DFT results

compound, space group, case, functional, remark, ground-state charge of the core-segregated defect with E_F at the middle of the band gap [e], equilibrium charge state q in the bulk for E_F = E_VBM + E_g/2 [e], "charge transition level ε(0/-1) at the dislocation core, relative to the bulk VBM [eV]", "charge transition level ε(-1/-2) at the dislocation core, relative to the bulk VBM [eV]", ε(+1/0) − E_VBM in the bulk [eV], ε(0/-1) − E_VBM in the bulk [eV]
SiC, F-43m, "Mg_Si at the Si core of the Lomer edge dislocation, Burgers vector 1/2⟨110⟩, line along ⟨110⟩, glide plane (001), core structure: 5/7 ring, one defect per 12.3 Å of line", HSE06 on r2SCAN geometries, not checked against measurements; the crystal between the cell's cores is strongly sheared, -1, -1, 0.90, 1.53, 0.48, 0.80